Computed values

Crystal	System	Functional	Remark	Result
W at the Σ3 (110) twist grain boundary in bcc Mo	substituting for Mo, 1.19 solute atoms per nm²	r2SCAN + Landauer transport	this method missed its lab check on pure metals' clean boundaries; the solute hardly binds there; the solute's site lies off the boundary plane; may not be converged	segregation-induced change in GB specific resistance 0.008 fΩ m²; RA product 0.768 fΩ m²; R̄ 47.0 %; Landauer conductance per unit cross-sectional area 0.6128 ×10¹⁵ S/m²
the reaction Ti(N(CH3)2)2Cl2* + H* → Ti(N(CH3)2)2Cl* + HCl* on Si-terminated C54-TiSi2(111)	-	harmonic transition-state theory on optB88-vdW//rev-vdW-DF2	the same calculation in rev-vdW-DF2 missed its lab check on barriers	log10 k_fwd (s⁻¹ per site, unit coverages) at 200 °C -6.7; log10 k_fwd (s⁻¹ per site, unit coverages) at 300 °C -3.1; log10 k_fwd (s⁻¹ per site, unit coverages) at 400 °C -0.6; log10 of the reverse rate coefficient in s⁻¹ per surface site at 300 °C, for unit coverages of the reacting species 8.3
4-layer stack of H-MoTe2 in AbA BcB CaC AbA stacking	sites lettered from the bottom, anions in capitals, in an applied vertical field D/ε0, positive upward, atoms held fixed, steps are vacuum above minus below, without the applied field's own drop	r2SCAN+rVV10	not checked against measurements	electrostatic potential jump at a displacement field of 2 V/nm 4883.0 mV
Ca/Hf co-substituted wurtzite GaN with cation-site fractions of 16.7% Ca and 16.7% Hf	(0001) film at +2% biaxial strain, one quasi-random Ga32Ca8Hf8N48 cell, single domain	r2SCAN	not checked against measurements	elastic stiffness coefficient c11 (Voigt notation) 227 GPa; elastic stiffness coefficient c12 (Voigt notation) 106 GPa; elastic stiffness coefficient c13 (Voigt notation) 99 GPa; elastic stiffness coefficient c33 (Voigt notation) 190 GPa; elastic stiffness coefficient c44 (Voigt notation) 75 GPa
gaseous IF2	name: iodine difluoride	ωB97M-V//ωB97X-D3(BJ)	-	energy of the optimised cation relative to the vertically ionised molecule -1.34 eV; E(anion//anion) − E(anion//neutral) -0.57 eV
aqueous [Hf(C₆H₅O₇)(OH)₂(H₂O)₂]⁻ ion	capped octahedral, singlet, ligand bound by 1 alcohol O and 2 carboxyl O, protonated at carboxyl O; ligand, in any protonation state: citrate	B3LYP-D4/C-PCM with no outer waters	-	bond length from Hf to the ligand's alcohol O 2.118 Å; Hf–O(carboxy) bond length, shortest 2.155 Å; longest Hf–O(carboxyl) bond length 2.237 Å; Hf–O(hydroxo) bond length 2.042 Å; length of the Hf–O(aqua) bond 2.348 Å
O atom loss on electron ionization of gaseous Ru(O)H₂ leaving a rearranged RuH₂⁺ cation and 2 free electrons	-	ωB97M-V//ωB97X-D3(BJ)	not checked against measurements; unsure, as CCSD(T) disagrees	thermochemical onset at 0 K 12.15 eV
the aqueous cleavage of the Ta-N bond of TaO(OH)2-NHTaO(OH)2 (a cluster model of the oxidised surface of a nitride of Ta) by HF2⁻	3 further explicit waters, etchant at 1 mol/L, a path on which the metal first binds the new group	PBE0-D3(BJ)/SMD//B3LYP-D4	this method missed its lab check; the change with temperature is unreliable; the metal has fewer neighbors than in many solids, so may react far more easily than its film; the metal may hold too few waters; ωB97M-V's barriers on metals are below measured ones; forms with a further bridge, which can be much lower, were left out	log10(k_Eyring/s⁻¹) per bond at 80 °C with 1 mol/L etchant 7.5
hydrolysis of SiF₃–OSiH₃ (a cluster mimicking SiO₂) at the Si–O bond promoted by H₃PO₄(aq)	3 further explicit waters, etchant at 1 mol/L, associative path	ωB97M-V/C-PCM//B3LYP-D4	this method missed its lab check; in ωB97M-V/SMD it lies below a neighboring minimum, so is no barrier from that side	ΔG of TS2 vs. separated reactants (H transfer, 25 °C) 23.4 kJ/mol; Gibbs free energy of TS3 (H transfer) relative to the separated reactants at 25 °C 29.7 kJ/mol
rutile phase of TiO₂	(111) film at -3% biaxial strain, space group Cm, the ideal rutile cell's axes a ≤ b, single domain at 0 K and fixed strain	PBEsol	the same calculation in r2SCAN+rVV10 missed its lab check; functionals disagree over twofold along one direction; functionals disagree on how polar it is; the cell is polar, so this may be a frozen ferroelectric's response; undoped rutile TiO2 comes out much too soft	minimum principal static relative permittivity 89.4; middle principal value of the diagonalised static permittivity tensor 132; largest principal component of the total (electronic + ionic) static dielectric tensor 153
CHN₄⁻ binding to [Fe(H₂O)₆]³⁺ in water (giving [Fe(CH₂N₄)(OH)(H₂O)₄]²⁺ + H₂O)	ligand, in any protonation state: tetrazolate	ωB97M-V/SMD//B3LYP-D4 with 12 explicit outer waters	this method missed its lab check; the method's mean absolute error on like measurements is 1.8 log units	log10 of the complex formation constant at 25 °C 3.2; ΔrG° at 25 °C -18.0 kJ/mol
gas-phase dissociative electron attachment e⁻ + GeMe(OMe)3 → GeMe(OMe)2⁻ + OCH3	-	ωB97M-V//ωB97X-D3(BJ)	not checked against measurements	thermochemical onset at 0 K 1.87 eV